| crystal | symmetry | system | method | remark | result | measured |
|---|---|---|---|---|---|---|
| Ti<sub>6</sub>Rh<sub>7</sub>Al<sub>16</sub> | Fm-3m, #225 | Rh<sub>Ti</sub><sup>×</sup>, 29-atom simulation cell | vdW-DF2 | - | mean density of states in a window of roughly ±0.4 eV centred on E<sub>F</sub> 0.562 states/eV per atom | - |
| PtCu<sub>6</sub> | R-3, #148 | - | DFT-LDA | doubtful: it includes the strain energy of another functional's geometry | formation enthalpy -0.05 eV per atom | - |
| Mn<sub>2</sub>GeSe<sub>4</sub>(101) surface | I-42m, #121 | t<sub>film</sub> = 10.1 Å | r2SCAN meta-GGA | not the ground state | surface energy σ 0.36 J/m² | - |
| TiRuAl<sub>2</sub> | F-43m, #216 | - | DFT-LDA | - | computed band gap 0.46 eV | - |
| MgPbSe<sub>2</sub>(11-20) surface | R3m, #160 | t<sub>film</sub> = 12.0 Å | sX-LDA | - | electron affinity (EA) 3.32 eV | - |
| indium phosphide (InP) | P4<sub>2</sub>/mnm, #136 | - | HISS | - | computed band gap 1.88 eV | InP (zincblende, F-43m): band gap = 1.42 eV (0 K) |
| CrTaC<sub>2</sub> | P4/mmm, #123 | - | MACE-MPA-0 (machine-learned potential) | - | elastic tensor component C<sub>44</sub> 127.5 GPa; Poisson's ratio ν<sub>H</sub> in the Hill approximation 0.277; polycrystalline longitudinal elastic wave velocity v<sub>l</sub> 6.805 km s⁻¹; polycrystalline transverse sound velocity 3.783 km s⁻¹; Debye temperature from elastic constants 582.0 K | - |
| Mn2IrPtSn2 | P-4m2 | - | PET-OMat-S (machine-learned potential) | - | volume per atom 19.7 Å³ per atom | - |